DFT results

At the DFT-r2SCAN level, ZrSi3C2Ge2 (P3m1) (remark: doubtful: it includes the strain energy of another functional's geometry) shows an E_form of 0.13 eV/atom. According to MACE-MPA-0+D3(BJ) (machine-learned potential), GeCSi2O8 (P3) has an E_form of -2.14 eV/atom.